Computed values

MgTiN2 in P3m1; GGA-PBE; enthalpy of formation -1.17 eV atom⁻¹
Sr2CoGe2O7 in P-421m; r²SCAN+U; calculated bandgap energy 2.62 eV
Cu2SiTe3 in Cc; r²SCAN+rVV10; theoretical density 5.82 g/cm^3; energy above the lowest-energy combination of other phases 18 meV atom⁻¹; cohesive energy E_c 3.52 eV atom⁻¹; vs experiment: Cu2SiTe3 (cubic, F-43m): density 5.69 g/cm³ (calculated from X-ray cell)
monoclinic NiSi₂Y₂ in C2/m, No. 12; r²SCAN; enthalpy of formation -0.86 eV atom⁻¹
Li2B2O in R-3m; GGA-PBE; cell volume per atom 7.6 Å^3/atom
trigonal NiO₈Re₂ in P3̄m1, No. 164; HSE; HSE06 band gap 5.10 eV
Cs2GaH3 in P63mc; HSEsol; calculated bandgap energy 2.52 eV
hexagonal CsRbTe₂ in P6̄2m, No. 189; HSE; calculated E_g (direct) 1.73 eV